DFT results

NaSrAlH2F4 in P321 | r²SCAN+rVV10 | formation energy from the elements: -2.7 eV atom⁻¹
hexagonal SnCuSc in P6₃mc | HSE | formation energy from the elements: -0.6 eV atom⁻¹
CaYAlSiO6 in Pc | r²SCAN | formation energy from the elements: -3.4 eV atom⁻¹
trigonal Cs₃HfMo₂S₆O₂₄ in P3 | r²SCAN+U | formation energy from the elements: -2.0 eV atom⁻¹
rhombohedral Ga₃ZnHgAs₃Se₂ in R3m | r²SCAN+rVV10 | formation energy from the elements: -0.5 eV atom⁻¹
trigonal CsSi₂₁As₃ in P3̄1m | r²SCAN | formation energy from the elements: -0.1 eV atom⁻¹
orthorhombic AlLaN₂ in Pmmn, NM calculation | r²SCAN+rVV10 | formation energy from the elements: -1.6 eV atom⁻¹
triclinic Mg₃Y₆O₂N₂Se₆F₂ in P1̄ | r²SCAN+rVV10 | formation energy from the elements: -2.5 eV atom⁻¹
orthorhombic Hf₂Pa₃Y₃O₁₆ in C222 | r²SCAN | formation energy from the elements: -3.9 eV atom⁻¹
rhombohedral RhLa₂Ba in R3m | r²SCAN | formation energy from the elements: -0.4 eV atom⁻¹
orthorhombic Fe₂Zr₂GeSi in Pmma | r²SCAN | formation energy from the elements: -0.7 eV atom⁻¹
tetragonal ScGeSb in P4/nmm | r²SCAN | formation energy from the elements: -0.5 eV atom⁻¹
tetragonal AlZnPt₂ in P4/mmm | r²SCAN | formation energy from the elements: -0.9 eV atom⁻¹
rhombohedral Ir₃HfLa₄O₁₄ in R3̄m | r²SCAN | formation energy from the elements: -2.6 eV atom⁻¹
tetragonal Ga₄BaK₂Si₈Te₂₄ in P422 | r²SCAN+rVV10 | formation energy from the elements: -0.4 eV atom⁻¹
EuSc22HfTe12S24 in Pmm2 | r²SCAN+rVV10 | formation energy from the elements: -1.9 eV atom⁻¹